Compound; Space group; System; Theory; Lattice constant a [Å]; Lattice constant b [Å]; Lattice constant c [Å]; Mean distance from the doped site to its 3 nearest neighbours [Å]; Change in volume per atom [%]
Ir2O8RuTi; Pmmm, #47; O-site N (NO) (next to 2 Ir and 1 Ru), 1 in 16; DFT (PBE); 3.114; 6.461; 6.452; 1.917; 0.136